r2SCAN+rVV10 predicts that orthorhombic Ce₂CsS₄ (space group Pnma, no. 62) has a cell volume per atom of 28.9 Å3/atom.

r2SCAN+rVV10 gives monoclinic Er₄Po₃S₄ (space group C2/m, no. 12) a cell volume per atom of 27.3 Å3/atom.